Simulation summary

Formula & Symmetry & System & Functional & Remark & Total magnetic moment per atom [μ_B/atom] & measured \\
\hline
CsNaNiO$_2$ & C2/m & - & PBE+U & - & 0.00 & - \\
Nb$_3$Co$_8$Al & R3m & - & DFT (PBE) & - & 0.18 & - \\
GdMn$_2$ & F$\bar{4}$3m & - & DFT (LDA) & not the ground state & 0.24 & GdMn2 (Fd-3m): saturation moment per atom = 0.933 μB (0 K) \\
Co3Pt2Cu3 & P-4m2 & - & TPSS & - & 0.77 & - \\
Cr$_3$Hf$_2$ZrN$_6$ & Amm2 & at 12 GPa & DFT (PBE) & - & 0.62 & - \\
FeCo & P$\bar{6}$m2 & on the lattice of FePd & DFT (PBE) & - & 2.26 & unstrained FeCo (Pm-3m): saturation moment per atom = 2.4 μB (nearly complete atomic order) \\
NiBrI & - & nanosheet, on the lattice of NiClI & PBE+U & - & 0.67 & - \\
CuFeF$_4$ & Cmmm & - & DFT (PBE) & - & 0.83 & - \\
Li$_2$VF$_6$ & P4$_2$/mnm & - & DFT (PBEsol) & - & 0.11 & - \\
CoPd & P$\bar{6}$m2 & +1.5% uniaxial strain along [0001], other dimensions held & DFT (PBEsol) & - & 1.12 & unstrained CoPd (phase not stated): saturation moment per atom = 1.16 μB \\
LiCoSc$_2$ & Fm$\bar{3}$m & on the lattice of LiRhSc2 & DFT (r2SCAN) & - & 0.11 & - \\
Bi$_2$RuFeO$_6$ & R3 & - & WC & - & 0.39 & - \\
bcc Fe & Im$\bar{3}$m & +3% biaxial strain in the (001) plane & DFT (r2SCAN) & - & 2.62 & unstrained Fe (bcc, Im-3m): saturation moment per atom = 2.2 μB (0 K) \\
Fe$_3$GaO$_6$ & R3 & +1% biaxial strain in the (0001) plane, other dimensions held & DFT (LDA) & - & 0.50 & - \\
Co$_5$Ge$_2$Si$_3$ & P4/mmm & at 6 GPa & DFT (r2SCAN) & - & 0.38 & - \\
Sr$_2$TiRuO$_6$ & I4/m & -1.2% biaxial strain in the (001) plane & DFT (PBE) & - & 0.20 & - \\
CoRu & Pm-3m & on the lattice of CoFe & WC & - & 0.72 & - \\
NbW2ReSe8 & P3m1 & +1.5% shear strain between [11-20] and [1-100] & PBE+D3(BJ) & - & 0.04 & - \\
HgMnTe2 & P-3m1 & - & WC & - & 0.63 & - \\
NbMnP & Pnma & -1% uniaxial strain along [010] & DFT (PBE) & - & 0.37 & - \\
CdMn$_2$SnO$_6$ & R3 & on the lattice of CoMn2SnO6 & BLYP & - & 0.80 & - \\
PbCr3O7 & P21/m & - & DFT (r2SCAN) & - & 0.55 & - \\
Ca$_2$InVO$_6$ & C2/m & - & DFT (r2SCAN) & - & 0.00 & - \\
Mn$_6$Ga$_2$CN & P4/mmm & -0.75% uniaxial strain along [001] & DFT (PBE) & - & 0.71 & - \\
Co2PtPd & P4mm & -1.2% biaxial strain in the (110) plane & DFT (PBE) & - & 1.11 & - \\
MnTe & R$\bar{3}$m & - & BLYP & - & 0.00 & - \\
V$_3$Te$_4$ & C2/m & - & DFT (LDA) & - & 0.29 & - \\
TaVS$_2$Se$_2$ & - & nanosheet, on the lattice of TaNbS2Se2 & DFT (PBE) & - & 0.25 & - \\
delafossite PdCrO$_2$ & - & +2.4% shear strain between [0001] and [1-100] & DFT (PBE) & not the ground state & 0.72 & - \\
infinite-layer CaFeO$_2$ & P4/mmm & on the lattice of CaCuO2 & DFT (PBEsol) & - & 0.74 & - \\
Cu$_2$CdSnO$_4$ & P$\bar{3}$m1 & - & PW91 & - & 0.00 & - \\
TiVO3 & R3c & on the lattice of CrVO3 & hybrid DFT (HSE06) & - & 0.21 & - \\